crystal & space group & system & method & distance between the Si-Si neighbours that the load stretches most (at 0% tensile strain) [Å] & distance between the Si-Si neighbours that the load stretches most (at 1% tensile strain) [Å] & distance between the Si-Si neighbours that the load stretches most (at 2.5% tensile strain) [Å] & distance between the Si-Si neighbours that the load stretches most (at 5% tensile strain) [Å] & distance between the Si-Si neighbours that the load stretches most (at 7.5% tensile strain) [Å] & distance between the Si-Si neighbours that the load stretches most (at 10% tensile strain) [Å] \\
\hline
Si & Fd-3m & ordered Ga-for-Si substitution (1 per 16 Si sites), charge-neutral Si15Ga cell with F-43m symmetry, under [111] uniaxial tensile stress, remaining stresses zero & r2SCAN meta-GGA & 2.369 & 2.380 & 2.401 & 2.440 & 2.488 & 2.545 \\